Calculated properties

| Compound | Symmetry | Case | Theory | Remark | Result |
|---|---|---|---|---|---|
| third transition state in the aqueous cleavage of the Si-Si bond of SiH(SiH3)2-SiH3 (a cluster model of silicon) by water (helped by ethylenediamine) | - | 3 further explicit waters, etchant at 1 mol/L, associative path; at this point: H transfer | ωB97M-V/SMD//B3LYP-D4 | - | net atomic charge of the silicon centre from intrinsic atomic orbitals 0.72 e; intrinsic atomic orbital (IAO) charge of the departing silicon -0.02 e |
| cleavage of the free Zn(NiPr2) cation into Zn⁺ and a neutral NiPr2 fragment | - | - | ωB97M-V//ωB97X-D3(BJ) | not checked against measurements; a ground state's spin is unsure; the ion is at best metastable | fragmentation energy at 0 K 2.90 eV |
| gaseous Ca(OMe)2 | - | - | PBE0-D3(BJ) | - | electric dipole moment 0.78 D; energy of the highest-lying occupied molecular orbital -6.47 eV; calculated HOMO–LUMO gap 5.21 eV; zero-point vibrational correction 212.4 kJ mol⁻¹; standard absolute molar entropy, 298 K 372 J/(mol K); wavenumber of the strongest IR-active mode in the harmonic approximation 1193 1/cm |
| a-InGaZnO4 | - | O atom (neighbours Zn at 2.02 Å (which has 4 O), In at 2.10 Å (5 O), In at 2.14 Å (4 O), In at 2.21 Å (5 O); 2.66 Å from the defect) at an O vacancy (charge +1; the missing O was bonded to 3 In; nearest metals In at 1.9 Å, In at 2.0 Å, In at 2.2 Å, Zn at 3.1 Å and In at 3.2 Å) | HSE06 on r2SCAN geometries | not checked against measurements; a learned potential made the glass; it may ionize in a larger cell; this form is never the stable one in HSE06 | ¹⁷O isotropic hyperfine coupling constant -89.0 MHz; ¹⁷O hyperfine principal value (smallest in magnitude) -75.0 MHz; ¹⁷O hyperfine principal value (intermediate in magnitude) -75.0 MHz; ¹⁷O HFC tensor principal value of greatest magnitude -118 MHz |
| TiF2 | Fm-3m | - | RPBE//rev-vdW-DF2 | not checked against measurements; open d shells are described poorly without a U | ΔfH at T = 298 K, harmonic, referenced to Ti(s) + F2(g) at p(F2) = 1 bar -2.581 eV atom⁻¹ |
| dehydrated a-SiO2 (strained, exposed Si sites, 1.4 free OH nm⁻²) | - | Mo atom (in Cl4MoO; bonded to O and 4 Cl, and to O of the surface) of reacted MoOCl4 (inserted into a surface Si-O bond), coverage 0.69 per nm² | r2SCAN ΔSCF on r2SCAN+rVV10 geometries | its lab check passed, but had no case like this; one small patch, and a learned potential made the glass; the surface is metastable, as it has a lower form; its calibration, in a metal, may not carry over; other products may be lower; less sure, as electrons probably drifted into a level that the hole pulls down; functionals disagree widely; less sure for a transition metal in a compound | Mo 3d5/2 core ionization energy (relative to the vacuum level of the surface with no adsorbate, calibrated using one experimental peak) 239.40 eV |
| amorphous phase of In-Ga-Zn-O with 4:2:3 cation stoichiometry | - | O atom (bonded to 2 In and 1 Zn; 3.24 Å from the defect) at an O vacancy (charge 0; the missing O was bonded to 1 In, 1 Ga and 1 Zn; nearest metals Ga at 1.6 Å, Zn at 1.7 Å, In at 2.3 Å, In at 3.0 Å and Zn at 3.1 Å) | DFT-r2SCAN | not checked against measurements; a learned potential made the glass; with the core hole its sign may differ | O 1s XPS binding energy shift (initial-state approximation) referenced to the mean of all O sites in the defect-free film 0.11 eV; initial-state oxygen 1s core-electron binding energy minus that of the same atom without the defect 0.20 eV |
| Nb + O dissociation channel of the isolated NbO molecule | - | - | B2GP-PLYP-D3(BJ)//ωB97X-D3(BJ) | not checked against measurements | BDE at 0 K 7.80 eV |
| transition state of the gas-phase ligand exchange IrCp(CO)2 + Al(CH3)3 → Ir(CH3)(CO)2 + Al(CH3)2Cp | - | singlet path, step 1 of 2 | ωB97X-D3(BJ) | - | Al–C distance (bond formed in the reaction) 2.48 angstrom; Al-C Mayer bond order (bond formed by the reaction) 0.28 |
| gaseous CrF2 | - | name: chromium difluoride | ωB97M-V without VV10//ωB97X-D3(BJ) | not checked against measurements | orientationally averaged static electronic polarizability 4.49 Å3 |
| a-Ta2O5 slab with 4.7 surface OH per nm² | - | reaction O-H* + MoCl5 → O-MoCl4* + HCl at a full inhibitor layer of bis(dimethylamino)dimethylsilane (bound by SiMe2(NMe2)2 + H* → SiC4H12N* + C2H7N; 3.1 per nm²), less one molecule per cell,, 1.27 nm² cell, gas at 10 Pa | transition-state theory on optB88-vdW//r2SCAN+rVV10 | not checked against measurements; an unconfirmed saddle; one patch of a glass that a learned potential made; other bonds change too; the adsorbed precursor is ionized, so this holds only at about one per cell; the slab has a lower form; with estimated vibrations | log10 of the net turnover frequency in s⁻¹ at 250 °C, neglecting competing reactions 4.1; log10 of the net turnover frequency in s⁻¹ at 400 °C, neglecting competing reactions 4.0; log10 of the net turnover frequency in s⁻¹ at 550 °C, neglecting competing reactions 3.4 |
| zinc-blende aluminum arsenide | F-43m, no. 216 | arsenic-site sulfur (SAs), charge +1, no free-carrier scattering, 1e20 defects/cm³ | HSE06 (partly with r2SCAN force constants) + T-matrix and Boltzmann transport | the same calculation in r2SCAN missed its lab check on dopants that give free carriers; the defect's scattering is probably a little low | average rate of phonon scattering by defects at 0.5 THz from bond-stiffness changes alone 0.00040 ns⁻¹; average rate of phonon scattering by defects at 1 THz from bond-stiffness changes alone 0.0082 ns⁻¹; average rate of phonon scattering by defects at 1.5 THz from bond-stiffness changes alone 0.066 ns⁻¹; average rate of phonon scattering by defects at 2 THz from bond-stiffness changes alone 0.44 ns⁻¹; average rate of phonon scattering by defects at 3 THz from bond-stiffness changes alone 9.6 ns⁻¹; average rate of phonon scattering by defects at 4 THz from bond-stiffness changes alone 9.4 ns⁻¹ |
| Ce-doped polar orthorhombic HfO2 (Pca2₁) with Ce on 6.25% of cation sites | - | (001) film at -2% biaxial strain, one quasi-random Hf30Ce2O64 cell, lowest unconstrained path found for polarization reversal in 32 formula units | DFT (LDA) | not checked against measurements; the path passes a structure below both polar states | polarisation switching barrier 37.6 meV per formula unit |
| polar Pca2₁ phase of ZrO2 with 6.25 cat.% La and 3.12 cat.% W | - | stress-free, one quasi-random Zr29La2WO64 cell | DFT (LDA) | not checked against measurements | K_VRH 212 GPa; VRH shear modulus 100 GPa |
| reaction Ru(C6H6)(chd)(g) + Al(CH3)3(g) → RuAl(s) + chd(g) + 25/21 C6H6(g) + 3/14 H2(g) + 13/7 CH4(g) | - | chd: 1,3-cyclohexadiene | r2SCAN+rVV10//rev-vdW-DF2 | this method missed its lab check, putting depositions too far uphill | electronic energy of reaction -2.95 eV; Gibbs free energy of reaction at 200 °C and 1 bar partial pressure of each gas -4.11 eV; Gibbs free energy of reaction at 300 °C and 1 bar partial pressure of each gas -4.34 eV; Gibbs free energy of reaction at 400 °C and 1 bar partial pressure of each gas -4.57 eV |
| hydrogenated amorphous silicon carbonitride (a-SiCN:H, 39 at.% H, Si36N22C28H54 cell) | - | one NO molecule, at one cell's bottleneck, in a ring of 13 Si, 10 C and 3 N atoms, centred 1.89 Å from the nearest atom of the undisturbed glass, closest contact N to H 2.14 Å | PBE0-D3(BJ) on r2SCAN+rVV10 geometries | not checked against measurements; the glass is a bond-switching model; the search can miss sites where the gas takes an electron or reacts | permeation energy barrier ΔE_perm (top of the easiest pathway through the glass, with the free gas as zero) 0.34 eV; diffusion barrier (highest point on the lowest-barrier path through the glass, relative to the lowest-energy site) 0.63 eV |
| gas-phase dissociative electron attachment e⁻ + GaMe2(dmp) → GaMe2⁻ + dmp | - | dmp: 3-dimethylaminopropyl | B2GP-PLYP-D3(BJ)//ωB97X-D3(BJ) | not checked against measurements | thermodynamic threshold energy at 0 K 2.96 eV |
| the gas-phase reaction MoF6 + Si(NH2)(OSiH3)3 → Mo(NH2)F5 + SiF(OSiH3)3 | - | second reactant: a molecular model of an amino group on oxide; surface modeled: silicon oxynitride | r2SCAN-D4//ωB97X-D3(BJ) | not checked against measurements | H(TS) − H(separated reactants) at 298 K on the singlet (S = 0) surface 12.3 kJ mol⁻¹ |
| halite-type GaN with dysprosium replacing 8.33% of the host cations | - | stress-free, one quasi-random Ga44Dy4N48 cell | r2SCAN+rVV10 | this method missed its lab check | energy referenced to the wurtzite polymorph 756.7 meV per formula unit |
| the reaction cyclo[CCHCHCHCHCH]* → CHCHCHCHCHC* on Ni(111) | - | - | RPBE//rev-vdW-DF2 | not checked against measurements | reaction energy with each species adsorbed separately 0.20 eV |
| molecule of O2 occupying an interstice in an amorphous oxide of In and Ga in the atomic ratio 1:5 | - | at a site beside a void where it rests at charge 0 as a triplet O2 molecule, with O bonded to no metal, and O bonded to no metal | DFT-HSE06 | a learned potential made the glass; not checked against measurements, and a related check on crystals missed; one site in one model; includes a lasting rearrangement of the glass | effective electron correlation energy (U) 0.37 eV |
| indium zinc oxide (amorphous, 1 In per 1 Zn) | - | O atom (neighbours Zn at 1.95 Å (which has 4 O), Zn at 2.04 Å (4 O), In at 2.21 Å (5 O), In at 2.23 Å (6 O)), defect-free, quenched sample 3 | DFT-r2SCAN | not checked against measurements; a learned potential made the glass | O 1s XPS binding energy shift (initial-state approximation) referenced to the mean of all O sites in the defect-free film -0.09 eV |
| gas-phase dissociation SiCl3(acac)⁻ → SiCl3 + acac⁻ | - | acac: acetylacetonato | ωB97M-V//ωB97X-D3(BJ) | not checked against measurements | fragmentation energy at 0 K 3.08 eV |
| amorphous In-Ga-Zn oxide (In:Ga:Zn = 3:2:1) | - | O atom (bonded to 2 In, 1 Ga and 1 Zn; 2.67 Å from the defect) at interstitial H (charge -1; as a hydroxyl; nearest metals In at 2.6 Å, In at 2.7 Å, In at 2.9 Å, In at 2.9 Å and Ga at 3.2 Å) | LAK on r2SCAN geometries | such values missed their lab check; a learned potential made the glass; it may ionize in a larger cell; metals trap two of the electrons, and in HSE06 such forms are almost never as stable as charge +1 | nuclear quadrupole coupling constant C_Q of ¹⁷O -2.95 MHz |